With r2SCAN meta-GGA, we obtain for a neutral hafnium vacancy defect (Vac_Hf) in Co6Hf2ZrSi6 in #12 (supercell size: 30 atoms, reference: pure elements) a formation energy of 4.06 eV.
With SCAN+rVV10, we obtain for a neutral Mg interstitial in Mg2Cd3ZnSe6 in Cm (36-atom cell, from the pure elements) (remark: doubtful: it includes the strain energy of another functional's geometry) a formation energy of 0.66 eV.
With optB88-vdW, we obtain for neutral aluminum on the gallium site (Al_Ga) (site 2 of 3) in ordered CuGa0.75Al0.25O2 in #10 (supercell size: 32 atoms, reference: pure elements) (remark: doubtful: it includes the strain energy of another functional's geometry) a formation energy of -3.52 eV.
With MACE-MPA-0 (machine-learned potential), we obtain for neutral arsenic on the indium site (As_In) (site 5 of 6) in In6GaP4As3 in #8 (supercell size: 42 atoms, reference: pure elements) a formation energy of 1.30 eV.
With rVV10, we obtain for neutral molybdenum on the sulfur site (Mo_S) (site 2 of 3) in Mo3VS6Se2 in #187 (supercell size: 36 atoms, reference: pure elements) a formation energy of 4.97 eV.
Calculations on a neutral Pt-on-Hf antisite in HfZrPtSe6 in P3m1 (36-atom cell, from the pure elements) with PET-OMAD-S (machine-learned potential) (remark: doubtful: it includes the strain energy of another functional's geometry) yield a formation energy of 3.70 eV.
Calculations on a neutral yttrium self-interstitial (Y_i) in Y2Ge3 in #71 (25-site supercell, μ_Y at the Y-rich limit) with MS-B86bl (remark: doubtful: it includes the strain energy of another functional's geometry) yield a formation energy of 2.41 eV.
With DFT-LDA, we obtain for a neutral C interstitial in LaRhPdSbAs in P4/nmm (30-atom cell, from the pure elements) (remark: doubtful: it includes the strain energy of another functional's geometry) a formation energy of 2.83 eV.
Calculations on a neutral nickel vacancy defect (Vac_Ni) in CaIrNi in #12 (supercell size: 36 atoms, reference: pure elements) with HSE06 hybrid DFT (remark: doubtful: it includes the strain energy of another functional's geometry) yield a formation energy of 1.34 eV.
With BEEF-vdW, we obtain for a neutral scandium vacancy defect (Vac_Sc) in ScNi2Si in #194 (supercell size: 32 atoms, reference: pure elements) (remark: doubtful: it includes the strain energy of another functional's geometry) a formation energy of 3.87 eV.
Calculations on a neutral Ne interstitial in Sn3Te4 in R-3m (28-atom cell, Sn-rich) with vdW-DF2 yield a formation energy of 0.44 eV.
Calculations on a neutral yttrium self-interstitial (Y_i) in Y2LuScO6 in #187 (supercell size: 30 atoms, reference: pure elements) with r2SCAN meta-GGA yield a formation energy of 3.70 eV.